Computed values

crystal  symmetry  theory  remark  result
Ba4BrClP2  P2/m  LDA  doubtful  direction-averaged hole mass mh (harmonic mean) 1.375 m_0
Al2Cd2Se5  P-3m1  r²SCAN+D3(BJ)  -  direction-averaged hole mass mh (harmonic mean) 0.735 m_0
Br2I4NaRb2Rh  C2/m  r2SCAN  doubtful  direction-averaged hole mass mh (harmonic mean) 1.270 m_0
Al3S4SbSe2  Cm  vdW-DF3-opt1  -  direction-averaged hole mass mh (harmonic mean) 0.745 m_0
Br2Cl4Rb2Se  I4/mmm  r²SCAN+D4  -  direction-averaged hole mass mh (harmonic mean) 1.529 m_0
Mg3GeC2N6  C2/m  LDA  -  direction-averaged hole mass mh (harmonic mean) 1.095 m_0
Rb3AsSe4  I-43m  LDA  -  direction-averaged hole mass mh (harmonic mean) 1.350 m_0
CaK2S4Ti  P2/m  BEEF-vdW  -  direction-averaged hole mass mh (harmonic mean) 0.546 m_0; arithmetic mean of the Voigt and Reuss shear moduli 27.49 GPa; modulus of elasticity (Hill average) 67.80 GPa; polycrystalline Poisson's ratio ν (Hill average) 0.233; vL (polycrystal) 5.609 km s⁻¹
Ba4Se3Sr2Te3  P-1  r²SCAN+rVV10  -  direction-averaged hole mass mh (harmonic mean) 0.473 m_0; mixing energy relative to Ba2SeTe and Sr2SeTe in the R-3m structure 12.72 meV atom⁻¹
Br2Cd3ClSb  Pm  r2SCAN  -  direction-averaged hole mass mh (harmonic mean) 0.252 m_0; highest Γ-point phonon frequency of the simulation cell 234.3 cm^-1; mixing energy relative to Cd3SbBr3 and Cd3SbCl3 in the Pm structure 1.182 meV atom⁻¹
AlGaGeRb2Si  Cm  r2SCAN  -  direction-averaged hole mass mh (harmonic mean) 0.132 m_0; highest Γ-point phonon frequency of the simulation cell 431.0 cm^-1; mixing energy relative to Rb2Ga2SiGe and Rb2Al2SiGe in the P-6m2 structure 2.317 meV atom⁻¹
Cs2F6InRb  R-3  HSE06  doubtful  direction-averaged hole mass mh (harmonic mean) 2.153 m_0
BeCd3SeTe3  Cm  PBEsol  -  direction-averaged hole mass mh (harmonic mean) 0.241 m_0; arithmetic mean of the Voigt and Reuss shear moduli 16.74 GPa; modulus of elasticity (Hill average) 44.78 GPa; polycrystalline Poisson's ratio ν (Hill average) 0.337; vL (polycrystal) 3.449 km s⁻¹
InRbS4Y2  P-6m2  WC  -  direction-averaged hole mass mh (harmonic mean) 0.914 m_0
AgAlCuGaTe4  I-4  SCAN  -  direction-averaged hole mass mh (harmonic mean) 0.135 m_0
CdNa2Se4Si  I-42m  r2SCAN  -  direction-averaged hole mass mh (harmonic mean) 0.926 m_0
Cu3LiSSe  P3m1  MS0  -  direction-averaged hole mass mh (harmonic mean) 0.604 m_0
Hg2MgTe4Zn  Pmm2  r2SCAN  -  direction-averaged hole mass mh (harmonic mean) 0.160 m_0; highest Γ-point phonon frequency of the simulation cell 249.6 cm^-1
BiF6Rb3  R3  r2SCAN  doubtful  direction-averaged hole mass mh (harmonic mean) 4.442 m_0
Sc2In2Ga3N7  R3m  r²SCAN+D3(BJ)-ATM  -  direction-averaged hole mass mh (harmonic mean) 0.609 m_0
KGaS2  I4/mcm  PBEsol  -  direction-averaged hole mass mh (harmonic mean) 0.909 m_0; arithmetic mean of the Voigt and Reuss shear moduli 19.04 GPa; modulus of elasticity (Hill average) 47.20 GPa; second-order elastic constant C11 52.25 GPa; second-order elastic constant C12 14.63 GPa
InGa2Sb3  Imm2  TASK  -  direction-averaged hole mass mh (harmonic mean) 0.066 m_0
Li3VSe2Te2  Cmm2  PBEsol  -  direction-averaged hole mass mh (harmonic mean) 1.016 m_0; arithmetic mean of the Voigt and Reuss shear moduli 3.11 GPa; modulus of elasticity (Hill average) 8.39 GPa; polycrystalline Poisson's ratio ν (Hill average) 0.349; vL (polycrystal) 2.021 km s⁻¹
Hg2Mg4S3Se2Te  C2  WC  -  direction-averaged hole mass mh (harmonic mean) 0.359 m_0